Calculated properties

r2SCAN gives P-substituted 4H-SiC (P63mc, 6.25% of Si atoms replaced, dopant density 3.0×10²¹ cm⁻³) (neutral dopant in a periodic supercell, quasi-cubic site with 4 C neighbors, undoped r2SCAN lattice parameters, 3m site symmetry, without SOC) (remark: the same calculation in HSE06 missed its lab check; another form is close in energy, and other methods may prefer it) an optical mass for the same number of electrons added to the frozen bands of the undoped host of 0.509 mₑ and a rigid-band unscreened plasma energy of the pristine host at equal electron density of 2.86 eV.